crystal & symmetry & system & functional & result \\
\hline
monoclinic TiHf$_{5}$N$_{5}$ & C2/m & - & r2SCAN & density of states within about 0.4 eV of the Fermi level 0.384 states/eV per atom \\
Ag2HfCl6 & - & Zn substituting for Ag in a sheet, 1 in 8 & r2SCAN & ionization energy 4.33 eV \\